First-principles data

DFT-PBEsol predicts that a neutral S vacancy defect (Vac(S)) (site 1 of 2) in MgS (magnesium monosulfide) (space group Pmmn) (72-atom supercell, S-rich conditions) has a defect formation enthalpy ΔHf of 4.16 eV.